Formula; Space group; Functional; Theoretical least direct gap by G0W0 with spin-orbit coupling [eV]; Theoretical excess of the least direct gap over the band gap by G0W0 with spin-orbit coupling [eV]
ZnGa₂GeP₄; I4̄2m; G0W0@r2SCAN (with r2SCAN's spin-orbit coupling added); 2.07; 0.18
Bi₂Mg₄O₉; P3̄c1; G0W0@r2SCAN (with r2SCAN's spin-orbit coupling added); 3.40; 0.04
Y₂O₂(O₂); P2₁/c; G0W0@r2SCAN (with r2SCAN's spin-orbit coupling added); 6.56; 0.16
Ca₂BiScO₆; P2₁/c; G0W0@r2SCAN (with r2SCAN's spin-orbit coupling added); 4.43; 0.11
BeZnGa4SnGeP8; Pmn21; G0W0@r2SCAN (with r2SCAN's spin-orbit coupling added); 1.79; 0.00